Calculated properties

With DFT (r2SCAN), we obtain for a (001)-oriented film of CuBiO3 (film thickness ~13 Å, plane indexed on the ordered lattice, P replacing the outermost Bi atoms) an EA of 6.63 eV.

With BEEF-vdW, we obtain for a Sr-for-W substitution in chi-WCo3 (substitution level 1/6) (remark: doubtful: it includes the strain energy of another functional's geometry) an energy of substitution of 4.24 eV.

Calculations on the (001) surface of epsilon-iron monosilicide in P213 (slab thickness = 8.8 Å) with WC (remark: doubtful: it includes the strain energy of another functional's geometry) yield a specific surface energy of 2.59 J/m2.

Calculations on a (001) film of Ca3Mg2In2 (about 10 Å thick (on the ordered crystal's own axes), with Ba for the outermost Ca) with HSEsol yield a calculated band-gap energy of 0.00 eV.

Calculations on neutral Ir on the Mg site in MgYIr4 in F-43m (24-site supercell, all Δμ = 0 relative to the elemental phases) with DFT (r2SCAN) yield a formation energy E_f of 2.76 eV.

With DFT (PBEsol), we obtain for TiVO4 in P21/m a volume per atom of 15.9 Å³/atom.

Calculations on a (001)-oriented film of Pb3S2Br2 (approximately 8 Å thick, indexed in the unit cell of the ordered structure) with hybrid DFT (HSE06) yield a calculated smallest direct gap of 2.384 eV.

With rVV10, we obtain for Sr substituting for Na in Na2H6PtO6 in P-3 (25% Sr) a total magnetic moment per cell of 1 μ_B and a largest on-site spin moment of 0.561 μ_B.

Calculations on Cu substituting for Ni in NiF2 in Cmmm (1 in 8) with DFT (r2SCAN) yield a total magnetic moment per cell of 1 μ_B and a largest on-site spin moment of 1.740 μ_B.

Calculations on SrTlO2Br in P21/m with MACE-MPA-0 (machine-learned potential) yield a bulk modulus B0 of 32 GPa.

With DFT (PBEsol), we obtain for the (110) surface of CsCaBr3 (caesium calcium bromide) in Cmcm (slab thickness = 12.4 Å) an EA of 2.17 eV.

Calculations on Ti3Ge in Cmcm with r2SCAN+SOC (remark: doubtful: it includes the strain energy of another functional's geometry) yield a ΔEf of -0.47 eV per atom.

Calculations on a Pd-for-Ir substitution in MgIrCuAl in F-43m (substitution level 1/8) with DFT (r2SCAN) yield an energy of substitution of -0.01 eV.

With TM, we obtain for a neutral vacant O site (3-fold site) in KH3O2 in P21/c (24-site supercell, all Δμ = 0 relative to the elemental phases) (remark: doubtful: it includes the strain energy of another functional's geometry) a formation energy E_f of 3.72 eV.

Calculations on neutral Rh on the Mg site in MgRh2Si in P4/mmm (periodic cell with 32 atoms) with OFR2 yield an electronic DOS in a window of about ±0.4 eV centered on the Fermi energy of 0.385 states/eV per atom.

With DFT (PBEsol), we obtain for the (11-20) surface of Zn3S2Te in P3m1 (slab thickness = 7.9 Å) a calculated band-gap energy of 1.92 eV.